LAK on r2SCAN geometries gives the 48 Zn atoms in indium zinc oxide (amorphous, 1 In per 2 Zn) (defect-free, quenched sample 3) (remark: such values missed their lab check; a learned potential made the glass) a mean size of the quadrupole coupling C_Q of ⁶⁷Zn (over all) of 20.5 MHz, a mean size of the quadrupole coupling C_Q of ⁶⁷Zn (over the 39 bonded to 4 O) of 21.0 MHz and a mean size of the quadrupole coupling C_Q of ⁶⁷Zn (over the 8 bonded to 5 O) of 19.3 MHz.